Crystal	Symmetry	System	Theory	Result
YScAl₄N₆	Pm	+1.2% uniaxial strain along [001]	MACE-MPA-0 (machine-learned potential)	atomic volume 10.8 Å^3/atom
FePt₆Cu	P4/mmm	-	PBEsol+DMFT	calculated energy band gap 0.00 eV